DFT-r2SCAN run on Ge (Fd-3m) with N on 1.85% of the Ge sites (8.1×10²⁰ cm⁻³), periodic array of neutral dopants, at the undoped r2SCAN lattice, site symmetry -43m (remark: not checked against measurements) finished: mean nearest-neighbour distance of nitrogen = 2.164 Å, N displacement from the substitutional site = 0.00 Å, average bond length of the replaced host atom before doping = 2.458 Å
r²SCAN+rVV10 run on 2H-phase MoSe2 (P63/mmc) with 6.25% substitution of N for Se (dopant density 2.0×10²¹ cm⁻³), bulk layered crystal, periodic array of neutral dopants, at the undoped r2SCAN+rVV10 lattice, site symmetry 3m (remark: not checked against measurements) finished: mean nearest-neighbour distance of nitrogen = 1.991 Å, N displacement from the substitutional site = 0.69 Å, average bond length of the replaced host atom before doping = 2.530 Å
DFT-r2SCAN run on F-43m SiGe containing 8.7×10²⁰ cm⁻³ of N_Ge defects (3.7% of Ge sites), ordered alloy phase, neutral dopant superlattice, r2SCAN cell parameters of the undoped host, 3m symmetry at the dopant (remark: not checked against measurements; another form is close in energy, and other methods may prefer it) finished: mean nearest-neighbour distance of nitrogen = 2.192 Å, shortest nearest-neighbour bond length at the nitrogen atom = 1.859 Å, longest bond length around N = 3.192 Å, N displacement from the substitutional site = 0.59 Å, total magnetic moment per dopant = 0.97 μ_B, average bond length of the replaced host atom before doping = 2.402 Å
DFT-r2SCAN run on heavily nitrogen-doped germanium (Fd-3m, 3.12% of sites substituted, 1.4×10²¹ cm⁻³), periodic doping, neutral charge state, lattice vectors held at pristine r2SCAN values, -43m symmetry at the dopant (remark: not checked against measurements) finished: mean nearest-neighbour distance of nitrogen = 2.144 Å, N displacement from the substitutional site = 0.00 Å, average bond length of the replaced host atom before doping = 2.458 Å